Computed values

(Ga$_{2}$O$_{3}$)$_{0.821}$(In$_{2}$O$_{3}$)$_{0.066}$(SnO$_{2}$)$_{0.113}$ glass; r2SCAN+rVV10 (remark: a learned potential made the glass); density 5.481 g/cm³; Young's modulus 117 GPa; mean coordination of the cations 4.77; mean bond length 1.927 Å; formation energy -1.97 eV/atom
(SnO$_{2}$)$_{0.852}$(In$_{2}$O$_{3}$)$_{0.093}$(SiO$_{2}$)$_{0.055}$ glass; r2SCAN+rVV10 (remark: a learned potential made the glass); density 6.403 g/cm³; Young's modulus 123 GPa; mean coordination of the cations 5.74; mean bond length 2.067 Å; formation energy -1.80 eV/atom
glassy Zr$_{51}$Ta$_{19}$Cu$_{10}$P$_{20}$; DFT (r2SCAN) (remark: a learned potential made the glass); density 8.185 g/cm³; mean coordination 11.8; mean bond length 3.002 Å; formation energy -0.492 eV/atom
amorphous Ti50Ta26Zr24 oxide; r2SCAN with HSE06's shift (remark: a learned potential made the glass); calculated Tauc gap 4.22 eV; refractive index at 633 nm 2.290